Within r2SCAN+rVV10, the reaction Al-O + H2O → Al-OH + H-O of one molecule with one Al-O bond in amorphous LaAlO₃ network (at one 1.75 Å bond picked as typical, with the attacked Al bonded to 4 O, and the leaving O to 2 Al and 2 La at angles of 85°, 121° and 126° to the bond, with the molecule beside it, before it reacts) (remark: a learned potential made the glass; other bonds change too) is found to have a distance from the attacked Al to the leaving O of 1.77 Å, a distance from the attacked Al to the molecule's O of 2.98 Å, a distance from the molecule's O to the transferred H of 1.00 Å and a distance from the leaving O to the transferred H of 1.50 Å.

The reaction Al-O + NH3 → Al-NH2 + H-O of one molecule with one Al-O bond in amorphous Al3O3N (at one 1.86 Å bond picked as typical, with the attacked Al bonded to 5 O and 1 N, and the leaving O to 3 Al at angles of 129° and 140° to the bond, in the product) was studied in r2SCAN+rVV10 (remark: a learned potential made the glass; other bonds change too), where its distance from the attacked Al to the leaving O equals 2.66 Å, its distance from the attacked Al to the molecule's N equals 1.88 Å, its distance from the molecule's N to the transferred H equals 2.44 Å and its distance from the leaving O to the transferred H equals 1.06 Å.